Crystal & Symmetry & Method & Remark & Result \\
\hline
GeGaF₅ & C2/c, monoclinic & DFT (PBEsol) & doubtful & harmonic average of the effective mass of holes over crystal directions 7.548 mₑ \\
Cs2GeCl4Br2 & I4/mmm & SCAN+rVV10 & doubtful & harmonic average of the effective mass of holes over crystal directions 1.786 mₑ \\
CsRb2Ag3As2 & R-3m & DFT (PBEsol) & doubtful & harmonic average of the effective mass of holes over crystal directions 0.600 mₑ \\
ZrSe₂I₂ & C2/m, monoclinic & rVV10 & - & harmonic average of the effective mass of holes over crystal directions 1.182 mₑ; Voigt–Reuss–Hill shear modulus 10.57 GPa; Young's modulus (Voigt–Reuss–Hill average) 27.09 GPa; polycrystalline Poisson's ratio ν (Hill average) 0.281 \\
ordered Ba₀.₅Sr₀.₁₂₅Ca₀.₃₇₅Te & R3̄m, rhombohedral & DFT (PBEsol) & - & harmonic average of the effective mass of holes over crystal directions 0.331 mₑ; excess enthalpy over a mechanical mixture of R3̄m BaSrTe₂ and R3̄m BaCaTe₂ 3.770 meV atom⁻¹ \\
Cd5SSe2Te2 & Cm & PBEsol+D3 & - & harmonic average of the effective mass of holes over crystal directions 0.148 mₑ \\
ordered In₀.₇₅Ga₀.₂₅Sb₀.₅As₀.₅ & Amm2, orthorhombic & hybrid DFT (HSE06) & - & harmonic average of the effective mass of holes over crystal directions 0.126 mₑ; excess enthalpy over a mechanical mixture of Amm2 In₃GaAs₄ and Amm2 In₃GaSb₄ 3.505 meV atom⁻¹ \\
ZrGe2O6 & P-31m & DFT (PBEsol) & doubtful & harmonic average of the effective mass of holes over crystal directions 1.884 mₑ \\